Computed values

formula; space group; system; method; remark; IP [eV]
GaAlAsSb; Pmm2; (100) surface, 10.5 Å film; HISS; -; 5.31
triclinic CoSb₂F₁₂; P1̄; nanosheet, 2L; GAM; -; 7.94
MgPSe₃; -; nanosheet; HSE03; -; 6.47
ScCuOS; R-3m; (11-20) surface, 5.4 Å film; DFT-PBEsol; -; 4.32
monoclinic Al₂Ga₂AsSb₃ (010); Cm; 8.5 Å thick film; DFT-PBEsol; -; 4.82
orthorhombic NiSrF₄ (010); Cmc2₁; 7.2 Å thick film; DFT-HSE06; not the ground state; 7.88
CaZn2Bi2; P-3m1; (10-11) surface, 10.4 Å film; DFT (LDA); -; 4.12
InGa4PAs4; Imm2; (010) surface, 8.1 Å film; DFT-PBEsol; -; 4.92